DFT results

Compound, Case, Theory, Remark, Result
SiH4* + F* → SiH3* + HF* on Mo(110) predosed to 10.7 F per nm², 1.12 nm² surface supercell, optB88-vdW//rev-vdW-DF2, "the same calculation in rev-vdW-DF2 missed its lab check on clean surfaces' barriers; the layer rearranges into a higher form than its reference, and a lower one may exist; an adsorbed state may be short-lived; it may split as it lands; the layer has a lower arrangement that the search missed; the barrier may be too high, as the path starts above the reactants' lowest state; only an estimate, as no saddle converged", ΔE‡ from the separately adsorbed reactants 1.62 eV
"N2H4 on Si(100)(2×1) with a single OH and a single H on each dimer, the OH groups aligned on one side of the row", "undissociated, 0.85 molecules/nm²", ωB97M-V//r2SCAN+rVV10, not checked against measurements, ΔE_ads (negative means binding) -0.75 eV
Dy-doped tetragonal (P42/nmc) Hf0.5Zr0.5O2 with Dy on 6.25% of cation sites and compensating vacancies on 1.56% of O sites, "0 GPa, Hf15Zr15Dy2O63 quasirandom supercell, single configuration", r²SCAN, the same calculation in r2SCAN+rVV10 missed its lab check, mean static relative permittivity at constant strain 60.6; lowest principal static κ at fixed strain 20.6; intermediate principal component of the static permittivity tensor (clamped) 68.6; largest principal static relative permittivity ε^S 92.6
bond-breaking step that turns adsorbed CH3C(CH2)OH into adsorbed CH3C(CH)OH plus hydrogen adatom on Al/Co-terminated CoAl(110), -, rev-vdW-DF2, this method missed its lab check, activation barrier relative to the adsorbed reactant 0.23 eV; saddle-point energy with respect to the gaseous reactant -1.34 eV